the reaction AlH(CH3)2Cl* + Cu* → Al(CH3)2Cl* + CuH* on Al/Cu-terminated η2-CuAl(001) (axes b < c < a) by rev-vdW-DF2 (remark: this method puts whole depositions too far uphill) → surface reaction energy ΔE, each adsorbate in its own cell -0.50 eV
monoclinic HfO₂(1̄11) with hydroxyl coverages of 2.3 OH/nm² (terminal) and 2.3 OH/nm² (bridging), reaction O-H* + VCl4 → O-VCl3* + HCl (first ligand exchange), 1.31 nm² simulation cell by HSE06-D3(BJ)//r2SCAN+rVV10 (remark: not checked against measurements; other bonds change too) → energy of reaction between isolated reactants and isolated products -0.91 eV, energy change from separated reactants to products still adsorbed on the surface -1.50 eV, energy needed to release the adsorbed product into the gas phase 0.59 eV
dissociation of adsorbed Si₂H₆ into 2 adsorbed SiH₃ on the Si-terminated TaSi₂(101̄2) surface precovered with 7.9 Br per nm², periodic surface cell of 1.53 square nanometres by r2SCAN+rVV10//rev-vdW-DF2 (remark: not checked against measurements; the surface itself rearranges; it may split as it lands; an adsorbed state may be short-lived; the layer has a lower arrangement that the search missed; may include a further rebuilding of the surface) → surface reaction energy ΔE, each adsorbate in its own cell 1.47 eV
breakdown of CH₃C(O)₂CHC(C)O already adsorbed on iridium (100) into CH₃C(O)₂CHCO* and adsorbed C by RPBE//rev-vdW-DF2 (remark: not checked against measurements) → surface reaction energy ΔE, each adsorbate in its own cell -0.44 eV
decomposition of surface-bound O₃ to surface-bound O₂ and O on Rh(111) already carrying 9.9 O adatoms per nm², periodic surface cell of 1.01 square nanometres by r2SCAN+rVV10//rev-vdW-DF2 (remark: not checked against measurements; the layer rearranges into a higher form than its reference, and a lower one may exist; it may split as it lands; the search may have missed a lower arrangement of the layer; the slab's lower magnetic state isn't used) → surface reaction energy ΔE, each adsorbate in its own cell -1.81 eV
CCHCO* fragmentation step giving CHC* + CO* on an Pt(111) slab by RPBE//rev-vdW-DF2 (remark: not checked against measurements) → surface reaction energy ΔE, each adsorbate in its own cell 0.09 eV
α-cristobalite SiO₂(101) with a single-silanol surface concentration of 4.9 × 10¹⁴ cm⁻², reaction O-H* + BCl3 + NMe3 → O-BCl2* + NMe3·HCl (first ligand exchange), computational cell spanning 1.63 nm^2 by HSE06-D3(BJ)//r2SCAN+rVV10 (remark: not checked against measurements; other bonds change too) → E(separated products) − E(separated reactants) -1.38 eV, relative energy of the adsorbed product state before desorption (separated reactants = 0) -2.67 eV, energy change on desorption of the product molecule (adsorbed → gas) 1.29 eV
reaction MoI* → Mo* + I* on Mo/Si-terminated tetragonal MoSi2(110) by rev-vdW-DF2 (remark: this method puts whole depositions too far uphill) → surface reaction energy ΔE, each adsorbate in its own cell 0.58 eV
elementary step CH₃C(C)CH₂* → CH₃C(C)CH* + H* at the Al/Ru-terminated (110) surface of RuAl by RPBE//rev-vdW-DF2 (remark: not checked against measurements) → surface reaction energy ΔE, each adsorbate in its own cell 0.07 eV
the reaction SiH3CH3* → CH3* + SiH3* on Si-terminated NiSi2(111) precovered with 9.5 Cl per nm², 1.15 nm² cell by r2SCAN+rVV10//rev-vdW-DF2 (remark: not checked against measurements; the surface itself rearranges; the layer rearranges into a higher form than its reference, and a lower one may exist) → surface reaction energy ΔE, each adsorbate in its own cell 1.15 eV
dissociation of adsorbed AlH(CH₃)₂ into adsorbed AlH(CH₃) and CH₃ on the Al/Sc-terminated Al₃Sc(111) surface bearing 3.0 cyclopentadienyl (Cp) per nm², periodic surface cell of 2.03 square nanometres by optB88-vdW//rev-vdW-DF2 (remark: this method puts whole depositions too far uphill; the surface itself rearranges; may include a further rebuilding of the surface) → surface reaction energy ΔE, each adsorbate in its own cell -0.17 eV
reaction AlH2(iPr-amd)* → AlH2* + iPr-amd* on Al-terminated NiAl(100), iPr-amd: N,N'-diisopropylacetamidinate by RPBE//rev-vdW-DF2 (remark: this method puts whole depositions too far uphill) → surface reaction energy ΔE, each adsorbate in its own cell -0.84 eV
CH₃CH(CH₃)NCHCHNC(CH₃)CH₃(ads) → CH₃C(CH₃)NCHCH(ads) + CH₃CH(CH₃)N(ads) on Ni₂Al₃(101̄1) with Al termination by rev-vdW-DF2 (remark: not checked against measurements) → surface reaction energy ΔE, each adsorbate in its own cell -0.45 eV
bond scission in cyclo[CH(SiCl)CHCHCHCH]* giving (Cp)* and SiCl* on the Si-terminated (210) facet of HfSi (cell edges b < c < a) by r2SCAN+rVV10//rev-vdW-DF2 (remark: not checked against measurements) → surface reaction energy ΔE, each adsorbate in its own cell -0.17 eV
elementary step CH₃OH* → CH₃* + OH* over Ru(0001) in the presence of 9.8 preadsorbed CO species per nm², periodic surface cell of 1.02 square nanometres by optB88-vdW//rev-vdW-DF2 (remark: not checked against measurements) → surface reaction energy ΔE, each adsorbate in its own cell -0.21 eV
LaAlO₃ in non-crystalline form, reaction Al-O + CH3OH → Al-OCH3 + H-O of one molecule with one Al-O bond, mean of representative bonds, n = 3 by r2SCAN+rVV10 (remark: this method missed its lab check on reaction energies; a learned potential made the glass; the search is unsure in glasses with a metal; many such bonds gave no path; at some sites the attacked bond doesn't fully break) → ΔE_rxn (vs. free molecule + empty glass, negative = favourable) 2.03 eV